DFT results

AuIn2Sr (P2_1/m, #11)
functional: DFT-r2SCAN
distance between the nearest gold and indium atoms: 2.72 Å
distance between the nearest strontium and gold atoms: 3.22 Å

SrAu5Al2 (Immm)
functional: DFT-r2SCAN
distance between the nearest gold and aluminum atoms: 2.49 Å
distance between the nearest strontium and gold atoms: 3.35 Å

Ag3Au6Mn (P-1, #2)
functional: DFT-r2SCAN
distance between the nearest manganese and gold atoms: 2.81 Å
shortest Au–Au distance: 2.84 Å
distance between the nearest silver and gold atoms: 2.86 Å
shortest Ag–Ag distance: 2.88 Å

CsF6Ir (P-1, #2)
functional: DFT-r2SCAN
distance between the nearest iridium and fluorine atoms: 1.88 Å
distance between the nearest cesium and fluorine atoms: 3.08 Å

Ga3Zr (I4/mmm, #139)
functional: DFT-r2SCAN
shortest Ga–Ga distance: 2.75 Å
distance between the nearest zirconium and gallium atoms: 2.75 Å

ordered VSe0.5S1.5 (Pm, #6)
functional: r2SCAN+rVV10
distance between the nearest vanadium and sulfur atoms: 2.32 Å
distance between the nearest vanadium and selenium atoms: 2.50 Å

Cs2SnS14 (P21/c)
functional: r2SCAN+rVV10
shortest S–S distance: 2.04 Å
distance between the nearest tin and sulfur atoms: 2.59 Å
distance between the nearest cesium and sulfur atoms: 3.52 Å

Co2Mg3Si (Fd-3m, #227)
functional: DFT-r2SCAN
distance between the nearest cobalt and silicon atoms: 2.41 Å
distance between the nearest magnesium and cobalt atoms: 2.75 Å

Au2Ca4N (I4/mmm, #139)
functional: DFT-r2SCAN
distance between the nearest calcium and nitrogen atoms: 2.37 Å
distance between the nearest calcium and gold atoms: 3.01 Å

O3PRb (P2_1/c, #14)
functional: DFT-r2SCAN
distance between the nearest phosphorus and oxygen atoms: 1.49 Å
distance between the nearest rubidium and oxygen atoms: 2.85 Å

CaNpO6Ti (P-31c, #163)
functional: DFT-r2SCAN
distance between the nearest titanium and oxygen atoms: 1.97 Å
distance between the nearest neptunium and oxygen atoms: 2.06 Å
distance between the nearest calcium and oxygen atoms: 2.40 Å

Cs2PaPu2Se6 (C2/m, #12)
functional: r2SCAN+rVV10
distance between the nearest protactinium and selenium atoms: 2.87 Å
distance between the nearest plutonium and selenium atoms: 2.93 Å
distance between the nearest cesium and selenium atoms: 3.61 Å

C16H15NOS (P1, #1)
functional: r2SCAN+rVV10
distance between the nearest carbon and hydrogen atoms: 1.08 Å
distance between the nearest carbon and oxygen atoms: 1.23 Å
shortest C–C distance: 1.35 Å
distance between the nearest carbon and nitrogen atoms: 1.44 Å
distance between the nearest carbon and sulfur atoms: 1.71 Å

F9Ni2Ra2Rb (R3m, #160)
functional: r2SCAN+U
distance between the nearest nickel and fluorine atoms: 1.96 Å
distance between the nearest radium and fluorine atoms: 2.77 Å
distance between the nearest rubidium and fluorine atoms: 2.91 Å

Mn11Pd21 (P4/mmm, #123)
functional: DFT-r2SCAN
distance between the nearest manganese and palladium atoms: 2.67 Å
shortest Pd–Pd distance: 2.71 Å

CrPd3 (I4/mmm, #139)
functional: DFT-r2SCAN
distance between the nearest chromium and palladium atoms: 2.75 Å
shortest Pd–Pd distance: 2.75 Å

AgLaSrZn (P4mm, #99)
functional: DFT-r2SCAN
distance between the nearest lanthanum and zinc atoms: 3.19 Å
distance between the nearest lanthanum and silver atoms: 3.25 Å
distance between the nearest strontium and zinc atoms: 3.43 Å

Hg2RhV2S6 (C2/m)
functional: r2SCAN+rVV10
distance between the nearest vanadium and sulfur atoms: 2.31 Å
distance between the nearest rhodium and sulfur atoms: 2.38 Å
shortest Hg–Hg distance: 2.77 Å

MoN2Y (Pnma, #62)
functional: DFT-r2SCAN
distance between the nearest molybdenum and nitrogen atoms: 2.11 Å
distance between the nearest yttrium and nitrogen atoms: 2.34 Å

GeP3Pd4Sr2 (P-4m2, #115)
functional: DFT-r2SCAN
distance between the nearest palladium and phosphorus atoms: 2.42 Å
distance between the nearest palladium and germanium atoms: 2.51 Å
distance between the nearest strontium and phosphorus atoms: 3.27 Å

Cl6MgMnTl2 (P2_1/c, #14)
functional: r2SCAN+U+rVV10
distance between the nearest magnesium and chlorine atoms: 2.49 Å
distance between the nearest manganese and chlorine atoms: 2.52 Å
distance between the nearest thallium and chlorine atoms: 3.23 Å

Sc5MgIn6 (Immm)
functional: DFT-r2SCAN
distance between the nearest scandium and indium atoms: 3.10 Å
distance between the nearest magnesium and indium atoms: 3.13 Å

CMnPdSc2 (P4/mmm, #123)
functional: DFT-r2SCAN
distance between the nearest manganese and carbon atoms: 1.92 Å
distance between the nearest scandium and carbon atoms: 2.25 Å
distance between the nearest scandium and palladium atoms: 2.96 Å

Pd6Ag2BP (R-3)
functional: DFT-r2SCAN
distance between the nearest palladium and boron atoms: 2.08 Å
distance between the nearest palladium and phosphorus atoms: 2.38 Å
distance between the nearest silver and phosphorus atoms: 2.69 Å